DFT results

Calculations on Ti on B's site in cubic BAs in F-43m (charge -1, 2 unpaired electrons, Ti relaxed off the site, like an interstitial beside a vacancy) with PBEsol (remark: from a small supercell, whose images affect the defect strongly; sensitive to a small gap between the defect's levels) yield a longitudinal force constant between Ti and each of the 3 nearest B atoms neighboring it or its starting site of 6.2 eV/Å², a longitudinal force constant between Ti and each of the 3 nearest As atoms neighboring it or its starting site of 8.8 eV/Å², a radial force constant for the 4th to 6th shortest Ti–As contacts (counting As atoms neighbouring Ti or its unrelaxed site) of 6.2 eV/Å² and a longitudinal spring constant between titanium and its 7th nearest arsenic atom among the neighbors of its relaxed and initial positions of 0.6 eV/Å².